First-principles data

Task: estimate the DFT-HSE06 result for rhombohedral Cd5SSe3Te (R3m) (-1.2% uniaxial deformation along [11-20]).
Answer: calculated band gap 0.74 eV

Task: estimate the r²SCAN+D3(BJ) result for HgTe (Pnma).
Answer: highest zone-centre vibration of the computed cell 153.7 cm⁻¹